r2SCAN meta-GGA predicts that hexagonal AgORb3 (space group P63/mmc) has a modulus of rigidity (G) of 3 GPa and an elastic modulus (E) of 7 GPa.